| Crystal | Symmetry | Case | Method | Bulk modulus B0 [GPa] | experiment |
|---|---|---|---|---|---|
| Hg5ZnS2Te4 | No. 8 | - | Stillinger-Weber (force field) | 52 | - |
| RuAu3Al4 | No. 123 | - | MACE-MPA-0 (machine-learned potential) | 145 | - |
| Sn2TaZrO6 | No. 160 | - | MACE-MPA-0 (machine-learned potential) | 94 | - |
| MgZn4S3Se2 | No. 160 | - | MACE-MPA-0 (machine-learned potential) | 61 | - |
| K2AuCuSe2 | C2/m | - | SG4 | 16 | - |
| Ta3WAs4 | No. 8 | - | MACE-MPA-0 (machine-learned potential) | 180 | - |
| cubic perovskite BaBiO3 | - | under 2 GPa | r2SCAN | 131 | BaBiO3 (C2/m): bulk modulus = 157 GPa (high-pressure X-ray diffraction) |
| PtCu6 | No. 148 | - | PBEsol | 184 | - |
| Hf3Zr2VN6 | No. 156 | - | PBEsol | 275 | - |
| HfRhSn | No. 62 | - | PBEsol | 139 | - |
| TaRh2Al5 | No. 139 | under 6 GPa | PET-OMAD-S (machine-learned potential) | 172 | - |
| Zr3V3Ir2 | No. 25 | - | PET-MAD-S 1.6 (machine-learned potential) | 151 | - |